Calculated properties

Al3 B1 N1 P3 (Cm) | HSE06 | closest atom–atom distance: 1.605 Å
Pd2 Ti1 Zr1 (P4/mmm) | LDA (remark: doubtful: it includes the strain energy of another functional's geometry) | formation enthalpy: -0.58 eV per atom
Cu2 Mg1(10-10) slab (P6_3/mmc), 12.8 Å film | PET-OMat-S (machine-learned potential) | surface energy per unit area: 1.19 J/m2
Mg2 S1 Se1(100) slab (Pmmn), 7.5 Å film | LDA | calculated band-gap energy: 1.36 eV
C2 O1 Ti3 (C2/m) | HISS | near-Fermi-level density of states (DOS, window half-width ≈ 0.4 eV): 0.251 states/eV per atom
potassium nitrite(001) slab (P2_1/c), 10.1 Å film | PBEsol | electron affinity χ: 2.70 eV
Ca2 O3 Zn1(100) slab (Cmc2_1), 11.2 Å film | PBEsol | electron affinity χ: 1.31 eV
Bi1 La2 S1 (R-3m), selenium atom occupying a sulfur lattice site (SeS), 14.3% Se | r²SCAN+SOC | near-Fermi-level density of states (DOS, window half-width ≈ 0.4 eV): 0.458 states/eV per atom
Bi1 Ti6 Zn1 (P-6m2) | HISS | near-Fermi-level density of states (DOS, window half-width ≈ 0.4 eV): 0.638 states/eV per atom
Cu5 Ge2 P13 Si10 (Cm), far pair | r2SCAN | lattice parameter along the a axis: 12.05 Å | unit cell dimension b: 11.23 Å | unit cell dimension c: 8.989 Å | d_min(Ge–Ge): 5.428 Å
CrPtPd6 (P4/mmm), neutral Pt-on-Pd antisite (site 1 of 2), 32-atom cell | r2SCAN | average outward displacement of the defect's nearest neighbors: -0.002 Å | greatest distance moved by any host atom: 0.015 Å
wurtzite indium monobismuthide(11-20) slab, 9.5 Å film | HSE06 | calculated E_g (direct): 0.839 eV
Au6 Ce1 Ge6 Sr2 (Fmmm) | PBEsol | near-Fermi-level density of states (DOS, window half-width ≈ 0.4 eV): 1.133 states/eV per atom | energy of mixing ΔE_mix (reference states: CeAu2Ge2 and SrAu2Ge2, both in space group I4/mmm): 5.111 meV/atom
Cu7GaSi2 (I4/mmm), (100) surface, 5.9 Å film | HSE06 (remark: doubtful: it includes the strain energy of another functional's geometry) | surface energy per unit area: 1.12 J/m2
GeSi3 (Pmmn), (001) surface, 21.9 Å film, hydrogen-capped | HSE12 | electron affinity χ: 3.53 eV
SnSiGe2 (P-4m2), neutral Ge-on-Si antisite, 32-atom cell | HSE06 | calculated maximum gap around the Fermi energy: 0.553 eV | calculated E_LUMO − E_HOMO: 0.553 eV